a-In–Ga–Zn–O with cation ratio In:Ga:Zn = 2:3:1, O atom (bonded to 1 In, 1 Ga and 2 Zn; 2.91 Å from the defect) at interstitial H (charge -1; as a hydroxyl; nearest metals Zn at 2.4 Å, Zn at 2.5 Å, In at 2.6 Å, Ga at 2.9 Å and Ga at 3.3 Å) by r2SCAN meta-GGA (remark: such values missed their lab check; a learned potential made the glass; metals trap two of the electrons, and in HSE06 such forms are almost never as stable as charge +1; includes a lasting rearrangement of the glass; the sign means little, as η is near 1) -> NQCC C_Q for ¹⁷O 1.31 MHz, quadrupolar asymmetry 0.98
amorphous indium gallium oxide with an atomic In:Ga ratio of 1:2, O atom (bonded to 3 In and 1 Ga at 2.10 to 2.28 Å), quenched, defect-free, sample ID 4 by LAK on r2SCAN geometries (remark: such values missed their lab check; a learned potential made the glass) -> NQCC C_Q for ¹⁷O 3.46 MHz
amorphous gallium zinc oxide with an atomic Ga:Zn ratio of 2:1, O atom (neighbours Ga at 1.91 Å (which has 4 O), Zn at 1.96 Å (4 O), Zn at 1.99 Å (4 O), Ga at 2.06 Å (4 O); 2.86 Å from the defect) at interstitial H (charge -1; as H on metal; nearest metals Ga at 1.6 Å, Zn at 2.1 Å, Ga at 2.3 Å, Ga at 2.9 Å and Ga at 3.1 Å) by r2SCAN meta-GGA (remark: such values missed their lab check; a learned potential made the glass; usually not the lowest form at this charge; includes a lasting rearrangement of the glass) -> NQCC C_Q for ¹⁷O 2.71 MHz, quadrupolar asymmetry 0.32
amorphous Ga2O3 (a-Ga2O3), O atom (bonded to 3 Ga; 2.77 Å from the defect) at interstitial H (charge +1; as a hydroxyl; nearest metals Ga at 2.3 Å, Ga at 2.6 Å, Ga at 2.7 Å, Ga at 2.7 Å and Ga at 2.9 Å) by LAK on r2SCAN geometries (remark: such values missed their lab check; a learned potential made the glass) -> NQCC C_Q for ¹⁷O 4.79 MHz
amorphous In-Ga oxide (In:Ga = 1:5), O atom (bonded to 3 Ga; 3.64 Å from the defect) at an O vacancy (charge 0; the missing O was bonded to 4 Ga; nearest metals Ga at 1.5 Å, Ga at 2.0 Å, Ga at 2.3 Å, Ga at 2.4 Å and Ga at 3.3 Å) by HSE06 on r2SCAN geometries (remark: such values missed their lab check; a learned potential made the glass) -> NQCC C_Q for ¹⁷O 4.39 MHz
amorphous indium zinc oxide with an atomic In:Zn ratio of 2:1, O atom (bonded to 3 In; 3.92 Å from the defect) at interstitial H (charge +1; as a hydroxyl; nearest metals In at 2.6 Å, In at 2.6 Å, In at 2.9 Å, In at 3.4 Å and In at 3.5 Å) by r2SCAN meta-GGA (remark: such values missed their lab check; a learned potential made the glass) -> NQCC C_Q for ¹⁷O 4.27 MHz, quadrupolar asymmetry 0.36
amorphous indium gallium oxide with an atomic In:Ga ratio of 2:1, O atom (bonded to 1 In and 2 Ga; 2.93 Å from the defect) at an O vacancy holding one H (charge +1; as H on metal; the missing O was bonded to 2 In and 2 Ga; nearest metals In at 1.9 Å, Ga at 2.0 Å, In at 2.1 Å, Ga at 2.9 Å and Ga at 3.6 Å) by HSE06 on r2SCAN geometries (remark: such values missed their lab check; a learned potential made the glass; includes a lasting rearrangement of the glass) -> NQCC C_Q for ¹⁷O 4.88 MHz
a-In–Ga–Zn–O with cation ratio In:Ga:Zn = 1:1:2, O atom (bonded to 1 Ga and 2 Zn; 3.16 Å from the defect) at an O vacancy with one H 2.1 Å away (charge -1; as H on metal; the missing O was bonded to 1 Ga and 3 Zn; the metals nearest to the vacant site are Ga at 1.5 Å, Zn at 1.7 Å, Zn at 1.8 Å, Zn at 2.0 Å and Zn at 3.3 Å) by r2SCAN meta-GGA (remark: such values missed their lab check; a learned potential made the glass; it may ionize in a larger cell; metals trap two of the electrons, and in HSE06 such forms are almost never as stable as charge +1) -> NQCC C_Q for ¹⁷O 5.60 MHz, quadrupolar asymmetry 0.17
a-In–Ga–Zn–O with cation ratio In:Ga:Zn = 1:1:4, O atom (bonded to 2 Ga and 1 Zn; 2.97 Å from the defect) at an O vacancy with one H 2.1 Å away (charge -1; as H on metal; the missing O was bonded to 1 Ga and 2 Zn; the metals nearest to the vacant site are Ga at 1.5 Å, Zn at 1.6 Å, Zn at 1.9 Å, Ga at 3.3 Å and Zn at 3.4 Å) by LAK on r2SCAN geometries (remark: such values missed their lab check; a learned potential made the glass; it may ionize in a larger cell; metals trap two of the electrons, and in HSE06 such forms are almost never as stable as charge +1) -> NQCC C_Q for ¹⁷O 4.20 MHz
amorphous indium zinc oxide with an atomic In:Zn ratio of 1:3, O atom (bonded to 1 In and 3 Zn; 3.25 Å from the defect) at an O vacancy with one H 3.4 Å away (charge -1; as H on metal; the missing O was bonded to 4 Zn; the metals nearest to the vacant site are In at 1.8 Å, Zn at 1.9 Å, Zn at 1.9 Å, Zn at 2.7 Å and Zn at 3.1 Å) by LAK on r2SCAN geometries (remark: such values missed their lab check; a learned potential made the glass; it may ionize in a larger cell; metals trap two of the electrons, and in HSE06 such forms are almost never as stable as charge +1) -> NQCC C_Q for ¹⁷O -1.91 MHz
amorphous indium gallium oxide with an atomic In:Ga ratio of 1:1, O atom (bonded to 3 In and 1 Ga at 2.07 to 2.19 Å), quenched, defect-free, sample ID 8 by LAK on r2SCAN geometries (remark: such values missed their lab check; a learned potential made the glass) -> NQCC C_Q for ¹⁷O 1.64 MHz
a-In–Ga–Zn–O with cation ratio In:Ga:Zn = 1:2:1, O atom (bonded to 2 In and 2 Zn at 2.00 to 2.33 Å), quenched, defect-free, sample ID 6 by r2SCAN with semicore states (remark: such values missed their lab check; a learned potential made the glass) -> NQCC C_Q for ¹⁷O 1.64 MHz
amorphous In2O3 (a-In2O3), O atom (bonded to 3 In at 2.07 to 2.11 Å) (the lower in coupling of 2 such), quenched, defect-free, sample ID 7 by r2SCAN with semicore states (remark: such values missed their lab check; a learned potential made the glass) -> NQCC C_Q for ¹⁷O 4.75 MHz
amorphous indium zinc oxide with an atomic In:Zn ratio of 1:2, O atom (bonded to 1 In and 3 Zn; 2.95 Å from the defect) at an O vacancy holding one H (charge +1; as H on metal; the missing O was bonded to 2 In and 1 Zn; nearest metals Zn at 1.8 Å, In at 2.0 Å, In at 2.3 Å, In at 3.2 Å and Zn at 3.5 Å) by HSE06 on r2SCAN geometries (remark: such values missed their lab check; a learned potential made the glass) -> NQCC C_Q for ¹⁷O 2.87 MHz
amorphous indium zinc oxide with an atomic In:Zn ratio of 1:5, O atom (bonded to 1 In and 3 Zn; 2.98 Å from the defect) at an O vacancy holding one H (charge -1; as H on metal; the missing O was bonded to 1 In and 3 Zn; nearest metals Zn at 1.9 Å, Zn at 2.0 Å, Zn at 2.1 Å, In at 2.6 Å and Zn at 3.1 Å) by r2SCAN meta-GGA (remark: such values missed their lab check; a learned potential made the glass; metals trap two of the electrons, and in HSE06 such forms are almost never as stable as charge +1) -> NQCC C_Q for ¹⁷O -2.14 MHz, quadrupolar asymmetry 0.55
amorphous In-Ga-Zn oxide (In:Ga:Zn = 2:1:3), O atom (bonded to 1 In and 3 Zn; 2.60 Å from the defect) at interstitial H (charge -1; as H on metal; nearest metals Zn at 1.7 Å, In at 1.8 Å, Zn at 2.7 Å, Zn at 2.8 Å and Zn at 3.0 Å) by LAK on r2SCAN geometries (remark: such values missed their lab check; a learned potential made the glass; usually not the lowest form at this charge; includes a lasting rearrangement of the glass) -> NQCC C_Q for ¹⁷O -1.93 MHz
a-In–Ga–Zn–O with cation ratio In:Ga:Zn = 1:4:1, O atom (bonded to 1 Ga and 2 Zn; 3.67 Å from the defect) at interstitial H (charge +1; as a hydroxyl; nearest metals Zn at 2.5 Å, Ga at 2.5 Å, Ga at 2.6 Å, Zn at 2.6 Å and Ga at 2.7 Å) by HSE06 on r2SCAN geometries (remark: such values missed their lab check; a learned potential made the glass) -> NQCC C_Q for ¹⁷O 5.58 MHz
a-In–Ga–Zn–O with cation ratio In:Ga:Zn = 1:3:2, O atom (bonded to 1 In and 2 Ga; 2.78 Å from the defect) at an O vacancy (charge 0; the missing O was bonded to 2 In and 1 Ga; nearest metals In at 1.3 Å, In at 1.8 Å, Ga at 2.9 Å, Zn at 3.3 Å and Zn at 3.5 Å) by r2SCAN meta-GGA (remark: such values missed their lab check; a learned potential made the glass) -> NQCC C_Q for ¹⁷O 5.72 MHz, quadrupolar asymmetry 0.68
a-In–Ga–Zn–O with cation ratio In:Ga:Zn = 1:3:6, O atom (bonded to 1 Ga and 3 Zn at 1.83 to 2.41 Å), quenched, defect-free, sample ID 6 by LAK on r2SCAN geometries (remark: such values missed their lab check; a learned potential made the glass) -> NQCC C_Q for ¹⁷O 2.72 MHz
amorphous gallium zinc oxide with an atomic Ga:Zn ratio of 5:1, O atom (bonded to 2 Ga and 1 Zn at 1.82 to 2.00 Å), quenched, defect-free, sample ID 6 by r2SCAN with semicore states (remark: such values missed their lab check; a learned potential made the glass) -> NQCC C_Q for ¹⁷O 5.78 MHz
amorphous In-Ga-Zn oxide (In:Ga:Zn = 3:1:1), O atom (bonded to 3 In and 1 Zn; 3.92 Å from the defect) at an O vacancy (charge +2; the missing O was bonded to 3 In; nearest metals In at 2.2 Å, In at 2.5 Å, In at 3.1 Å, Ga at 3.5 Å and In at 3.5 Å) by r2SCAN meta-GGA (remark: such values missed their lab check; a learned potential made the glass) -> NQCC C_Q for ¹⁷O -2.56 MHz, quadrupolar asymmetry 0.33
amorphous gallium zinc oxide with an atomic Ga:Zn ratio of 1:2, O atom (bonded to 1 Ga and 2 Zn; 3.89 Å from the defect) at an O vacancy holding two H (charge +2; as one H on metal and a hydroxyl; the missing O was bonded to 1 Ga and 3 Zn; nearest metals Ga at 1.7 Å, Zn at 2.1 Å, Zn at 2.3 Å, Zn at 2.9 Å and Ga at 3.4 Å) by LAK on r2SCAN geometries (remark: such values missed their lab check; a learned potential made the glass) -> NQCC C_Q for ¹⁷O 3.87 MHz
a-In–Ga–Zn–O with cation ratio In:Ga:Zn = 2:1:2, O atom (bonded to 3 In; 3.47 Å from the defect) at interstitial H (charge +1; as a hydroxyl; nearest metals Zn at 2.5 Å, Zn at 2.6 Å, In at 2.8 Å, In at 2.8 Å and In at 3.2 Å) by LAK on r2SCAN geometries (remark: such values missed their lab check; a learned potential made the glass; includes a lasting rearrangement of the glass) -> NQCC C_Q for ¹⁷O 3.98 MHz
amorphous Ga-Zn oxide (Ga:Zn = 1:1), O atom (bonded to 1 Ga and 3 Zn at 1.94 to 2.15 Å), defect-free, quenched sample 8 by r2SCAN with semicore states (remark: such values missed their lab check; a learned potential made the glass) -> NQCC C_Q for ¹⁷O 2.42 MHz
amorphous InGaZnO4 (a-InGaZnO4), O atom (bonded to 3 Ga; 2.63 Å from the defect) at an O vacancy holding one H (charge -1; as H on metal; the missing O was bonded to 1 In, 2 Ga and 1 Zn; nearest metals Zn at 1.9 Å, Ga at 1.9 Å, In at 2.5 Å, Ga at 2.9 Å and Ga at 3.1 Å) by r2SCAN meta-GGA (remark: such values missed their lab check; a learned potential made the glass; it may ionize in a larger cell; metals trap two of the electrons, and in HSE06 such forms are almost never as stable as charge +1; includes a lasting rearrangement of the glass) -> NQCC C_Q for ¹⁷O 5.55 MHz, quadrupolar asymmetry 0.48
a-In–Ga–Zn–O with cation ratio In:Ga:Zn = 3:2:1, O atom (bonded to 1 In, 2 Ga and 1 Zn at 1.85 to 2.21 Å), quenched, defect-free, sample ID 6 by r2SCAN with semicore states (remark: such values missed their lab check; a learned potential made the glass) -> NQCC C_Q for ¹⁷O 2.71 MHz
a-In–Ga–Zn–O with cation ratio In:Ga:Zn = 4:1:1, O atom (bonded to 2 In and 1 Ga; 3.35 Å from the defect) at an O vacancy (charge 0; the missing O was bonded to 4 In; nearest metals In at 1.6 Å, In at 1.9 Å, In at 2.0 Å, In at 2.7 Å and In at 3.6 Å) by r2SCAN meta-GGA (remark: such values missed their lab check; a learned potential made the glass) -> NQCC C_Q for ¹⁷O 5.82 MHz, quadrupolar asymmetry 0.13
a-In–Ga–Zn–O with cation ratio In:Ga:Zn = 4:2:3, O atom (bonded to 1 In and 2 Ga; 3.34 Å from the defect) at an O vacancy holding one H (charge -1; as H on metal; the missing O was bonded to 2 In and 2 Zn; nearest metals In at 1.7 Å, In at 2.1 Å, Zn at 2.3 Å, Zn at 2.3 Å and In at 3.2 Å) by LAK on r2SCAN geometries (remark: such values missed their lab check; a learned potential made the glass; metals trap two of the electrons, and in HSE06 such forms are almost never as stable as charge +1) -> NQCC C_Q for ¹⁷O 4.78 MHz
amorphous gallium zinc oxide with an atomic Ga:Zn ratio of 1:5, O atom (bonded to 1 Ga and 2 Zn; 3.14 Å from the defect) at an O vacancy (charge +2; the missing O was bonded to 1 Ga and 3 Zn; nearest metals Zn at 2.0 Å, Zn at 2.4 Å, Zn at 2.6 Å, Ga at 2.6 Å and Zn at 3.0 Å) by HSE06 on r2SCAN geometries (remark: such values missed their lab check; a learned potential made the glass) -> NQCC C_Q for ¹⁷O -2.75 MHz